Computed values

Calculations on the (110) surface of LaAgZn2 (Fm-3m) (4.8 Å film) with r2SCAN meta-GGA yield a work function of 3.2 eV.